Simulation summary

KNaZn3O4 [#8], biaxially strained by +0.75% in the (001) plane by PBEsol → theoretical smallest direct gap 1.142 eV
W3MoO12 [#107], biaxially strained by -2% in the (110) plane by GW (G₀W₀@r²SCAN) → theoretical smallest direct gap 1.104 eV